First-principles data

We ran r2SCAN+rVV10 on RhAuBi4 [P4/mmm] and found that its Rh 4d projected DOS at the Fermi level (states/eV per Rh atom) is 0.41, its Au 5d projected DOS at the Fermi level (states/eV per Au atom) is 0.066, its Bi 6s projected DOS at the Fermi level (states/eV per Bi atom) is 0.040 and its Bi 6p projected DOS at the Fermi level (states/eV per Bi atom) is 0.30. We ran DFT-r2SCAN on Mg8RuAg2 [C2/m] and found that its Ru 4d projected DOS at the Fermi level (states/eV per Ru atom) is 0.97 and its Ag 4d projected DOS at the Fermi level (states/eV per Ag atom) is 0.022.